Crystal; Case; Theory; Remark; Surface-normal component of the infrared intensity per cell [km/mol]
Si(001)-(2×1) slab with the remaining surface sites passivated by hydrogen; "band of the rock of SiH2 bonded to two Si (one mode per cell) at the reacting site before the step Cl* + H* → HCl(g) (with one atom from each of two neighbouring top atoms that aren't dimerised (SiH-Cl and SiH-H); each site atom also has an outer H), cell area 2.4 nm²"; rev-vdW-DF2; "not checked against measurements; less sure, as it couples to atoms that were held"; 0.0